{"compound": "glassy Te-Sb-Se (10 at.% Sb and 8 at.% Se, balance Te)", "method": "r²SCAN+rVV10", "remark": "a learned potential made the glass", "mass density [g/cm3]": 5.767, "E-modulus [GPa]": 20.289, "average CN": 2.343, "bond length averaged over all bonds [angstrom]": 2.841, "formation energy E_f [eV per atom]": 0.078}
{"compound": "glassy Te-Ge-Se (15 at.% Ge and 7 at.% Se, balance Te)", "method": "r²SCAN+rVV10", "remark": "a learned potential made the glass", "isochoric specific heat capacity from harmonic phonons at 100 K [kJ/(kg K)]": 0.174, "isochoric specific heat capacity from harmonic phonons at 150 K [kJ/(kg K)]": 0.194, "isochoric specific heat capacity from harmonic phonons at 200 K [kJ/(kg K)]": 0.202, "isochoric specific heat capacity from harmonic phonons at 250 K [kJ/(kg K)]": 0.207, "isochoric specific heat capacity from harmonic phonons at 300 K [kJ/(kg K)]": 0.209, "isochoric specific heat capacity from harmonic phonons at 400 K [kJ/(kg K)]": 0.212}
{"compound": "amorphous Sb23Ge7Se46Te24", "method": "r²SCAN+rVV10", "remark": "a learned potential made the glass", "isochoric specific heat capacity from harmonic phonons at 100 K [kJ/(kg K)]": 0.193, "isochoric specific heat capacity from harmonic phonons at 150 K [kJ/(kg K)]": 0.219, "isochoric specific heat capacity from harmonic phonons at 200 K [kJ/(kg K)]": 0.231, "isochoric specific heat capacity from harmonic phonons at 250 K [kJ/(kg K)]": 0.237, "isochoric specific heat capacity from harmonic phonons at 300 K [kJ/(kg K)]": 0.241, "isochoric specific heat capacity from harmonic phonons at 400 K [kJ/(kg K)]": 0.244}
{"compound": "glassy Al2MgO4", "system": "C_{i}", "method": "HSE06", "remark": "this method missed its lab check; a learned potential made the glass", "site-to-site standard deviation of the vertical transition level (+3 → +2) relative to the valence band maximum [eV]": 0.42, "site-to-site standard deviation of the vertical transition level (+1 → +2) relative to the valence band maximum [eV]": 0.81, "site-to-site standard deviation of the vertical transition level (+1 → 0) relative to the valence band maximum [eV]": 0.25, "site-to-site standard deviation of the vertical transition level (0 → +1) relative to the valence band maximum [eV]": 0.49, "site-to-site standard deviation of the vertical transition level (-1 → 0) relative to the valence band maximum [eV]": 0.20, "site-to-site standard deviation of the vertical transition level (-2 → -1) relative to the valence band maximum [eV]": 0.97}